Computed values

Formula  Symmetry  Case  Method  Remark  Quadrupole coupling eQVzz/h of ⁵³Cr [MHz]
anatase TiO2  I41/amd  Cr on Ti's site, charge -1, spin 3/2, about D2d symmetry, nucleus: Cr with 6 O at 1.97 to 1.98 Å, part of the defect and with the most spin  DD-PBE0 on HSE06 geometries  not checked against measurements  3.45
alpha-Al2O3  R-3c  Cr on Al's site, charge +1, spin 1, about C1 symmetry, nucleus: Cr with 6 O at 1.84 to 1.96 Å, part of the defect and with the most spin  PBEsol on HSE06 geometries  not checked against measurements  -34.5
zinc-blende GaAs  F-43m  Cr on Ga's site, charge -1, spin 2, about Cs symmetry, nucleus: Cr with 4 As at 2.48 to 2.51 Å, part of the defect and with the most spin  DD-PBE0 on HSE06 geometries  not checked against measurements; rough, as it's sensitive to the k-mesh  16.5
AlN  -  Cr-for-Al substitution, charge +1, spin 1, about C3v symmetry, nucleus: Cr with 4 N at 1.86 to 1.89 Å, part of the defect and with the most spin  DD-PBE0 on HSE06 geometries  not checked against measurements  -0.33